Within PET-MAD-S 1.6 (machine-learned potential), CaPdH6 in No. 166 (remark: without LO-TO splitting) is found to have a top zone-centre optical mode of 2097 cm⁻¹. ScN in No. 187 was studied in PET-OMat-S (machine-learned potential), where its lowest zone-centre optic mode frequency (negative when imaginary) equals -122.3 cm⁻¹.